First-principles data

Task: estimate the PET-OMat-S (machine-learned potential) result for tetragonal AlCu2Co (P4mm, no. 99).
Answer: minimum optical phonon frequency ω_min at the Γ point (imaginary modes negative) 175.9 cm^-1

Task: estimate the DFT (PBEsol) result for tetragonal In2PAs (P-4m2, no. 115) (biaxial ε∥ = +1.6%, (110) plane).
Answer: minimum optical phonon frequency ω_min at the Γ point (imaginary modes negative) 56.34 cm^-1

Q: What does r2SCAN+D3(BJ) give for PaOBr3 (C2/m)?
A: The minimum optical phonon frequency ω_min at the Γ point (imaginary modes negative) is 24.91 cm^-1.

Task: estimate the vdW-DF-C09 result for α-Ti (P63/mmc, no. 194).
Answer: minimum optical phonon frequency ω_min at the Γ point (imaginary modes negative) 126.7 cm^-1